DFT results

[r2SCAN+U with independent particles and r2SCAN+U's gap] cuprous ferrite [No. 33]: polarization-dependent absorption edge shift = 0.01 eV, electronic contribution to the relative permittivity at the independent-particle level = 7.76, optical absorption coefficient α at 589 nm = 23.96 per μm, maximum theoretical power conversion efficiency (PCE) of a solar absorber layer 30 nm thick = 16.7 %
[DFT (r2SCAN)] MoFe2Si5 [No. 118]: ρ = 5.71 g/cm3, formation energy ΔE_cp relative to the most competing phases = 167 meV per atom, E_coh = 4.97 eV/atom
[DFT (r2SCAN)] SmBiTe [No. 129]: atomic volume = 31 Å^3/atom
[r2SCAN+rVV10] K3Cu5Se5 [C2221], (101) surface: vacuum work function = 4.1 eV
[hybrid DFT (HSE06)] Lu4In2O9 [P-3c1]: ΔH_f = -2.9 eV/atom
[Boltzmann equation in PET-OMat, on a structure that the potential relaxed and DFT didn't] Na2PbNiO4 [No. 91], temperature: 300: mean relative phonon linewidth at 300 K (BTE, machine-learning potential) = 2.70 %, off-diagonal share of the lattice thermal conductivity at 300 K in an MLIP-based BTE calculation = 10.71 %, relative contribution of four-phonon processes to the scattering of heat-carrying modes at 300 K, from the Boltzmann transport equation with a machine-learned potential = 4.4 %, Λ_50 at 300 K (phonon BTE, MLIP) = 56.2 nm
[DFT (r2SCAN)] ScGaO3 [No. 119]: shear modulus μ = 79 GPa, Young's modulus of elasticity = 208 GPa
[hybrid DFT (HSE06)] SnSi2N2 [No. 36]: theoretical band-gap energy = 2.0 eV
[hybrid DFT (HSE06)] CsKZn2As2 [P-3m1]: theoretical direct gap E_g^dir = 1.18 eV
[Meep, on r2SCAN with the gap of HSE06] ZnAs2Br2 [No. 166]: ER of the wire-grid polarizer (WGP) at 193 nm = 29.2 dB, TM transmittance of the wire-grid polarizer at 193 nm = 27 %
[DFT (r2SCAN)] La2LuYTi4O10S4 [Amm2]: total magnetic moment per atom = 0.0 Bohr magnetons per atom
[Boltzmann transport at a constant relaxation time (r2SCAN's bands fitted to HSE06's, with spin-orbit coupling)] CsKSb2S4 [No. 5], temperature: 600, bands: hse06, doping: 21: S (n-type, 10²¹ cm⁻³, 600 K, constant τ) = -123 uV/K, electron conductivity effective mass at n = 10²¹ cm⁻³ and 600 K = 0.98 mₑ, N_v*K* (n-type, n = 10²¹ cm⁻³, T = 600 K) = 3.7, maximum n-type power factor at 600 K (τ = 10 fs) = 43.7 μW/(cm K²), doping-optimised n-type power factor along the most favourable axis at 600 K for a 10 fs scattering time = 64.4 μW/(cm K²), n-type power factor anisotropy at 600 K (best-axis peak over worst-axis value at the same doping) = 14.4